- hydroxyl-covered monoclinic HfO₂(1̄11) with OH densities of 2.3 nm⁻² (terminal) and 2.3 nm⁻² (bridging), Cl atom (bonded to Hf, and to Hf of the surface) of intact adsorbed HfCp2Cl2, 0.76 nm⁻² coverage: r2SCAN on r2SCAN+rVV10 geometries Bader charge of Cl (ground state) -0.70 e, Bader charge of Cl (with the core hole, counting its charge) -0.01 e, adsorbate's gain of Bader electrons with the core hole (which overstates the charge transfer) 0.17